Simulation summary

Within ωB97M-V/SMD//B3LYP-D4, the aqueous cleavage of the Zn-O bond of Zn(OH)(H2O)2-OZn(OH)(H2O)2 (a cluster model of an oxide of In, Ga, Zn or Sn, such as IGZO or ITO) by acid hydrolysis with H3O⁺ (3 further explicit waters, etchant at 1 mol/L, hydrolysis) (remark: this method missed its lab check; a structure keeps a stray imaginary mode; includes the metal's uptake of water; the metal may hold too few waters; forms with a further bridge, which can be much lower, were left out) is found to have a Gibbs free energy of association of the separated reactants into the reactant complex at 25 °C of -47.0 kJ/mol.

the aqueous cleavage of the Nb-O bond of NbO(OH)2-ONbO(OH)2 (a cluster model of Nb2O5) by H2O2 (keeping its O-O bond) (3 further explicit waters, etchant at 1 mol/L, a path on which the metal first binds the new group) was studied in PBE0-D3(BJ)/SMD//B3LYP-D4 (remark: this method missed its lab check; includes the metal's uptake of water; the metal may hold too few waters; forms with a further bridge, which can be much lower, were left out), where its Gibbs free energy of association of the separated reactants into the reactant complex at 25 °C equals 0.2 kJ/mol, its relative free energy ΔG of IM1 at 25 °C (bond still intact, new ligand other than water at the metal centre, separated reactants taken as zero) equals 10.5 kJ/mol, its relative Gibbs energy of TS2 (hydrogen transfer, 25 °C, separated reactants as zero) equals 19.1 kJ/mol, its G(INT2) − G(separated reactants) at 25 °C (bond intact, new non-aqua ligand on the metal) equals 6.4 kJ/mol, its third-intermediate free energy relative to infinitely separated reactants (non-water ligand added to the metal, bond still intact, T = 25 °C) equals -0.5 kJ/mol and its Gibbs energy ΔG of the post-reactive complex relative to the reactants at infinite separation (25 °C) equals -12.2 kJ/mol.

the aqueous cleavage of the Si-O bond of Si(OH)F2-OSi(OH)3 (a cluster model of SiO2) by HF (3 further explicit waters, etchant at 1 mol/L, associative path) was studied in ωB97M-V/C-PCM//B3LYP-D4 (remark: this method missed its lab check), where its Gibbs free energy of association of the separated reactants into the reactant complex at 25 °C equals 11.8 kJ/mol, its ΔG_TS1 relative to the sum of the isolated reactants (Si–F bond making, T = 25 °C) equals 34.8 kJ/mol, its relative Gibbs energy of intermediate 1 (adduct, 25 °C, separated reactants = 0) equals 18.0 kJ/mol, its relative Gibbs energy of TS2 (hydrogen transfer, 25 °C, separated reactants as zero) equals 31.6 kJ/mol, its Gibbs free energy of the second intermediate (adduct) relative to the separated reactants at 25 °C equals 26.2 kJ/mol and its Gibbs energy ΔG of the post-reactive complex relative to the reactants at infinite separation (25 °C) equals 28.8 kJ/mol.

Within PBE0-D3(BJ)/SMD//B3LYP-D4, water-induced Si–O bond scission in aqueous Si(OSiH₃)(OH)₂-OSiH₃ (a molecular model of SiO₂) (3 additional explicit water molecules, pure water, associative mechanism) (remark: this method missed its lab check) is found to have a Gibbs free energy of association of the separated reactants into the reactant complex at 25 °C of 7.1 kJ/mol, a relative Gibbs energy of intermediate 1 (adduct, 25 °C, separated reactants = 0) of 56.0 kJ/mol, a Gibbs free energy of the second intermediate (adduct) relative to the separated reactants at 25 °C of 86.1 kJ/mol, a G_rel of the 3rd intermediate (adduct, T = 25 °C, zero at isolated reactants) of 79.5 kJ/mol and a Gibbs energy ΔG of the post-reactive complex relative to the reactants at infinite separation (25 °C) of 20.4 kJ/mol.

Si–Si bond cleavage in the silicon cluster model Si(SiH₃)F₂-SiH₃ by OH⁻ in the presence of N(CH₃)₄⁺ in aqueous solution (associative mechanism, 3 additional explicit waters, preformed etchant complex at 1 mol/L) was studied in LC-ωPBE-D3(BJ)/SMD//B3LYP-D4 (remark: this method missed its lab check), where its Gibbs free energy of association of the separated reactants into the reactant complex at 25 °C equals 25.9 kJ/mol, its G_rel of the intermediate (adduct, 25 °C, separated reactants as reference) equals -56.0 kJ/mol, its Gibbs free energy of TS2 (Si–Si cleavage and H transfer) relative to the separated reactants at 25 °C equals 0.3 kJ/mol and its Gibbs energy ΔG of the post-reactive complex relative to the reactants at infinite separation (25 °C) equals -160.0 kJ/mol.

Within PBE0-D3(BJ)/SMD//B3LYP-D4, aqueous-phase oxidation of the silicon–hydrogen bond in Si(OH)₃-H by peroxyacetic acid (1 M etchant, +3 explicit H2O, multi-step oxidation) (remark: this method missed its lab check) is found to have a Gibbs free energy of association of the separated reactants into the reactant complex at 25 °C of 8.2 kJ/mol, a relative Gibbs energy of intermediate 1 (adduct, 25 °C, separated reactants = 0) of 60.2 kJ/mol, a Gibbs free energy change from the isolated reactants to the second transition state (involving 2 H transfers) at 25 °C of 61.9 kJ/mol, a Gibbs free energy of the second intermediate (adduct) relative to the separated reactants at 25 °C of 43.7 kJ/mol, a Gibbs energy of the third transition state relative to the separated reactants (H-O forms, Si-H breaks, O-O breaks and 2 H transfers, 25 °C) of 82.3 kJ/mol and a Gibbs energy ΔG of the post-reactive complex relative to the reactants at infinite separation (25 °C) of -439.4 kJ/mol.

Within LC-ωPBE-D3(BJ)/SMD//B3LYP-D4, the splitting of the Zr–N bond of Zr(OH)₃-NH₂ (a molecular model of the oxidised surface of zirconium nitride) on reaction with HCl in water (1 M pre-complexed etchant, +3 explicit H2O, new metal-ligand bond forms first) (remark: this method missed its lab check; includes the metal's uptake of water; the metal may hold too few waters) is found to have a Gibbs free energy of association of the separated reactants into the reactant complex at 25 °C of -141.2 kJ/mol, a ΔG_TS1 relative to the sum of the isolated reactants (Zr–Cl bond making, T = 25 °C) of -102.0 kJ/mol, a Gibbs free energy of the intermediate (bond intact, new non-water ligand on the metal) relative to the separated reactants at 25 °C of -141.2 kJ/mol, a ΔG(isolated reactants → transition state 2) for cleavage of the Zr–N bond at 25 °C of -83.3 kJ/mol and a Gibbs energy ΔG of the post-reactive complex relative to the reactants at infinite separation (25 °C) of -133.6 kJ/mol.

Within LC-ωPBE-D3(BJ)/SMD//B3LYP-D4, aqueous Ge-O scission with H₂O₂ as the etching species (no O-O cleavage, GeCl(OH)₂-OGeH₃ cluster for GeO₂) (associative attack at 1 molar etchant, with 3 more water molecules included explicitly) (remark: this method missed its lab check) is found to have a Gibbs free energy of association of the separated reactants into the reactant complex at 25 °C of 19.3 kJ/mol, a G(TS1) − G(separated reactants) for Ge–O bond formation with H transfer at 25 °C of 46.1 kJ/mol, a relative Gibbs energy of intermediate 1 (adduct, 25 °C, separated reactants = 0) of 42.8 kJ/mol, a relative Gibbs energy of TS2 (hydrogen transfer, 25 °C, separated reactants as zero) of 46.6 kJ/mol, a Gibbs free energy of the second intermediate (adduct) relative to the separated reactants at 25 °C of 41.9 kJ/mol and a free energy of the third transition state (Ge-O bond breaking) with respect to the isolated reactants at 25 °C of 55.7 kJ/mol.

In-O bond breaking by F⁻(aq) in In₂O₃ modeled as an In(OH)₂(H₂O)-OIn(OH)₂(H₂O) cluster (1 M etchant, 3 more waters treated explicitly, bond from the metal to the incoming group forms first) was studied in ωB97M-V/C-PCM//B3LYP-D4 (remark: this method missed its lab check; includes the metal's uptake of water; the metal may hold too few waters; forms with a further bridge, which can be much lower, were left out), where its Gibbs free energy of association of the separated reactants into the reactant complex at 25 °C equals -41.7 kJ/mol, its ΔG_TS1 relative to the sum of the isolated reactants (In–F bond making, T = 25 °C) equals -18.2 kJ/mol, its Gibbs free energy of the intermediate (bond intact, new non-water ligand on the metal) relative to the separated reactants at 25 °C equals -62.5 kJ/mol, its ΔG(isolated reactants → transition state 2) for cleavage of the In–O bond at 25 °C equals -35.0 kJ/mol and its Gibbs energy ΔG of the post-reactive complex relative to the reactants at infinite separation (25 °C) equals -39.5 kJ/mol.

Within PBE0-D3(BJ)/SMD//B3LYP-D4, the aqueous cleavage of the Si-Ge bond of Si(OSiH3)2(GeH3)-GeH3 (a cluster model of SiGe under its native oxide) by HF (associative attack at 1 molar etchant, with 3 more water molecules included explicitly) (remark: this method missed its lab check) is found to have a Gibbs free energy of association of the separated reactants into the reactant complex at 25 °C of 29.2 kJ/mol, a relative Gibbs free energy of TS1 (Si-F bond forming and 2 H transfers, 25 °C, separated reactants set to zero) of 52.7 kJ/mol, a relative Gibbs energy of intermediate 1 (adduct, 25 °C, separated reactants = 0) of 49.1 kJ/mol, a ΔG(isolated reactants → transition state 2) for cleavage of the Si–Ge bond at 25 °C of 68.0 kJ/mol, a G(INT2) − G(separated reactants) at 25 °C (bond broken, new group on the center) of 40.1 kJ/mol and a Gibbs energy ΔG of the post-reactive complex relative to the reactants at infinite separation (25 °C) of -63.8 kJ/mol.

Within DLPNO-CCSD(T)/CBS//B3LYP-D4 plus ωB97M-V/SMD solvation, the wet chemical oxidation of the Si-Si bond of Si(OH)₃-SiH₃ (Si cluster model) with aqueous Cl₂ (one-step oxidation pathway at c_etchant = 1 M, model with 3 additional explicit H₂O) (remark: this method missed its lab check) is found to have a Gibbs free energy of association of the separated reactants into the reactant complex at 25 °C of 20.0 kJ/mol, a Gibbs energy of the transition state relative to the separated reactants (2 Si-Cl bonds form, Si-Si breaks and Cl-Cl breaks, 25 °C) of 85.0 kJ/mol and a Gibbs energy ΔG of the post-reactive complex relative to the reactants at infinite separation (25 °C) of -400.9 kJ/mol.

Within ωB97M-V/SMD//B3LYP-D4, aqueous Si-O scission with H₂O₂ as the etching species (no O-O cleavage, Si(OSiH₃)₂(OH)-OSiH₃ cluster for SiO₂) (associative attack at 1 molar etchant, with 3 more water molecules included explicitly) (remark: this method missed its lab check) is found to have a Gibbs free energy of association of the separated reactants into the reactant complex at 25 °C of 25.4 kJ/mol, a relative Gibbs energy of intermediate 1 (adduct, 25 °C, separated reactants = 0) of 74.0 kJ/mol, a relative Gibbs energy of TS2 (hydrogen transfer, 25 °C, separated reactants as zero) of 84.6 kJ/mol, a Gibbs free energy of the second intermediate (adduct) relative to the separated reactants at 25 °C of 81.1 kJ/mol, a free energy of the third transition state (Si-O bond breaking) with respect to the isolated reactants at 25 °C of 84.4 kJ/mol and a Gibbs energy ΔG of the post-reactive complex relative to the reactants at infinite separation (25 °C) of 46.6 kJ/mol.

the aqueous cleavage of the Si-O bond of SiH(OH)2-OSiH3 (a cluster model of hydrogen silsesquioxane) by HF (3 further explicit waters, etchant at 1 mol/L, associative path) was studied in DLPNO-CCSD(T)/CBS//B3LYP-D4 plus ωB97M-V/SMD solvation (remark: this method missed its lab check), where its Gibbs free energy of association of the separated reactants into the reactant complex at 25 °C equals 24.0 kJ/mol, its G(TS1) − G(separated reactants) for Si–F bond formation with H transfer at 25 °C equals 62.4 kJ/mol, its relative Gibbs energy of intermediate 1 (adduct, 25 °C, separated reactants = 0) equals 48.3 kJ/mol, its Gibbs free energy of the second intermediate (adduct) relative to the separated reactants at 25 °C equals 39.1 kJ/mol and its Gibbs energy ΔG of the post-reactive complex relative to the reactants at infinite separation (25 °C) equals 12.7 kJ/mol.

Si–N bond cleavage in Si(OH)₃-N(CH₃)₂ (a cluster model of SiCN) by HF₂⁻ in aqueous solution (associative attack at 1 molar etchant, with 3 more water molecules included explicitly) was studied in PBE0-D3(BJ)/SMD//B3LYP-D4 (remark: this method missed its lab check), where its Gibbs free energy of association of the separated reactants into the reactant complex at 25 °C equals -13.1 kJ/mol, its ΔG_TS1 relative to the sum of the isolated reactants (Si–F bond making, T = 25 °C) equals 21.2 kJ/mol, its G_rel of the intermediate (adduct, 25 °C, separated reactants as reference) equals -33.4 kJ/mol, its ΔG(separated reactants → TS2) for Si–N bond cleavage with transfer of hydrogen at 25 °C equals -30.0 kJ/mol and its Gibbs energy ΔG of the post-reactive complex relative to the reactants at infinite separation (25 °C) equals -71.6 kJ/mol.

Within LC-ωPBE-D3(BJ)/SMD//B3LYP-D4, Si–N bond cleavage in the silicon nitride cluster model Si(OH)₃-NHSiH₃ by two HF molecules in aqueous solution (associative mechanism, 3 additional explicit waters, preformed etchant complex at 1 mol/L) (remark: this method missed its lab check) is found to have a Gibbs free energy of association of the separated reactants into the reactant complex at 25 °C of 19.7 kJ/mol, a G(TS1) − G(separated reactants) for Si–F bond formation with H transfer at 25 °C of 38.4 kJ/mol, a G_rel of the intermediate (adduct, 25 °C, separated reactants as reference) of -5.5 kJ/mol, a ΔG(isolated reactants → transition state 2) for cleavage of the Si–N bond at 25 °C of 7.1 kJ/mol and a Gibbs energy ΔG of the post-reactive complex relative to the reactants at infinite separation (25 °C) of -50.7 kJ/mol.

the acidic hydrolysis of Si(OSiH₃)₂(NH₂)-NHSiH₃ (a SiON cluster model) at the Si-N bond by H₃O⁺ in aqueous solution (associative attack at 1 molar etchant, with 3 more water molecules included explicitly) was studied in r2SCAN-D4/SMD//B3LYP-D4 (remark: this method missed its lab check), where its Gibbs free energy of association of the separated reactants into the reactant complex at 25 °C equals 1.4 kJ/mol, its ΔG_TS1 relative to the sum of the isolated reactants (Si–O bond making, T = 25 °C) equals 25.5 kJ/mol, its relative Gibbs energy of intermediate 1 (adduct, 25 °C, separated reactants = 0) equals -0.8 kJ/mol, its Gibbs free energy of the second intermediate (adduct) relative to the separated reactants at 25 °C equals 7.3 kJ/mol, its G(TS3, H transfer) − G(isolated reactants) at 25 °C equals 6.7 kJ/mol and its G_rel of the 3rd intermediate (adduct, T = 25 °C, zero at isolated reactants) equals -28.3 kJ/mol.